First-principles data

Calculations on the neutral Cu interstitial in trigonal NbVI6 (space group #162) (24-atom host supercell) with r2SCAN+D3(BJ) (remark: doubtful: the run may have ended in a false, metastable or unconverged electronic or spin state) yield a total spin moment ms of the cell of 6.99 μB.
Calculations on Ba incorporated on the La sublattice in orthorhombic NaLaC2O6 (space group #26) (on 1 of 4 sublattice sites) with optB86b-vdW yield a total spin moment ms of the cell of 0.970 μB and a maximum spin magnetic moment on a single atom of 0.121 μB.
With MS0, we obtain for Se incorporated on the I sublattice (6-fold site) in orthorhombic AgHgSI (space group #51) (on 1 of 8 sublattice sites) a total spin moment ms of the cell of 0.998 μB and a maximum spin magnetic moment on a single atom of 0.316 μB.
Calculations on Ru substituting for Co (site 4 of 4) in IrCo (space group R3m) (6.25% Ru) with r²SCAN (remark: not the ground state; doubtful: differences from other cells or methods may come from unequal k-meshes, smearings or other settings) yield a total spin moment ms of the cell of 33.24 μB.
Calculations on Zn substituting for B in Ba2SrB2O6 (space group R-3m) (1 in 8) with r2SCAN+D3(BJ) yield a total spin moment ms of the cell of 1 μB and a maximum spin magnetic moment on a single atom of 0.196 μB.
With TM, we obtain for Si substituting for Sb in Na4Ag2PSb (space group Amm2) (1 in 4) a total spin moment ms of the cell of 0.996 μB and a maximum spin magnetic moment on a single atom of 0.146 μB.
Calculations on Cr incorporated on the Ta sublattice in orthorhombic Ta2O5 (space group #65) (on 1 of 8 sublattice sites) with WC yield a total spin moment ms of the cell of 1 μB and a maximum spin magnetic moment on a single atom of 0.990 μB.
Calculations on a neutral Ga-site vacancy (site 4 of 5) in rhombohedral In2Ga5Sb7 (space group #160) (42-atom host supercell) with SOGGA11 (remark: doubtful) yield a total spin moment ms of the cell of 0.431 μB and a maximum spin magnetic moment on a single atom of 0.036 μB.
With r²SCAN, we obtain for Sn substituting for Tl in PdTl2F6 (space group Fm-3m) (1 in 8) a total spin moment ms of the cell of 1 μB and a maximum spin magnetic moment on a single atom of 0.630 μB.
Calculations on Mn incorporated on the Cr sublattice in a sheet of CrI3 (on 1 of 8 sublattice sites) with r²SCAN yield a total spin moment ms of the cell of 25 μB and a maximum spin magnetic moment on a single atom of 4.236 μB.
With r²SCAN, we obtain for a neutral In vacancy (site 3 of 5) in In5Al2Sb7 (space group P1) (42-atom cell) a total spin moment ms of the cell of 0.968 μB and a maximum spin magnetic moment on a single atom of 0.289 μB.
With r²SCAN, we obtain for S substituting for Cl in ZnN4H8Cl2 (space group C2/m) (1 in 6) (remark: doubtful: the cell isn't fully relaxed) a total spin moment ms of the cell of 1 μB and a maximum spin magnetic moment on a single atom of 0.648 μB.
Calculations on a neutral Li-site vacancy in cubic Li3TaO4 (space group #217) (32-atom host supercell) with GGA-PBEsol yield a total spin moment ms of the cell of 0.989 μB and a maximum spin magnetic moment on a single atom of 0.107 μB.
Calculations on Sb incorporated on the Ge sublattice in clinopyroxene MnGeO3 (on 1 of 8 sublattice sites) with GGA-PBEsol (remark: not the ground state) yield a total spin moment ms of the cell of 39 μB and a maximum spin magnetic moment on a single atom of 4.213 μB.
Calculations on a neutral Ga-site vacancy in a sheet of GaAlSe3 (30-atom host supercell) with GGA-PBEsol (remark: doubtful) yield a total spin moment ms of the cell of 0.333 μB and a maximum spin magnetic moment on a single atom of 0.056 μB.
With GGA-PBEsol, we obtain for Te incorporated on the B sublattice in zinc-blende BP (on 1 of 27 sublattice sites) (remark: doubtful: the moment doesn't fit the electron count, so bands are partly filled on this k-mesh) a total spin moment ms of the cell of 0.615 μB and a maximum spin magnetic moment on a single atom of 0.042 μB.
With rVV10, we obtain for N substituting for O (1-fold site) in SeO2 (space group P212121) (1 in 16) a total spin moment ms of the cell of 1 μB and a maximum spin magnetic moment on a single atom of 0.602 μB.
Calculations on a neutral Cu-site vacancy in monoclinic KH3Cu2Se2O10 (space group #12) (36-atom host supercell) with GGA-PBEsol yield a total spin moment ms of the cell of 1 μB and a maximum spin magnetic moment on a single atom of 0.566 μB.
With DFT-LDA, we obtain for Co incorporated on the Ga sublattice in hexagonal GaTe (space group #194) (on 1 of 16 sublattice sites) a total spin moment ms of the cell of 1.997 μB and a maximum spin magnetic moment on a single atom of 1.565 μB.
With DFT-LDA, we obtain for Ru incorporated on the Ge sublattice in alpha-PbO2-type GeO2 (space group #60) (on 1 of 8 sublattice sites) a total spin moment ms of the cell of 2 μB and a maximum spin magnetic moment on a single atom of 1.318 μB.
With GGA-PBEsol, we obtain for neutral interstitial Cl in trigonal TlCdCrCl6 (space group #149) (27-atom host supercell) a total spin moment ms of the cell of 8 μB and a maximum spin magnetic moment on a single atom of 2.477 μB.
Calculations on a neutral Cr vacancy in CrPt6Au (space group P4/mmm) (32-atom cell) with GGA-PBEsol (remark: doubtful) yield a total spin moment ms of the cell of 5.639 μB.
Calculations on the neutral Cu interstitial in cubic Rb2CdNiF6 (space group #225) (30-atom host supercell) with BEEF-vdW (remark: not the ground state) yield a total spin moment ms of the cell of 4.999 μB and a maximum spin magnetic moment on a single atom of 1.627 μB.
With BEEF-vdW, we obtain for Mn incorporated on the Ag sublattice in orthorhombic AgCu2PS4 (space group #31) (on 1 of 4 sublattice sites) a total spin moment ms of the cell of 4 μB and a maximum spin magnetic moment on a single atom of 3.796 μB.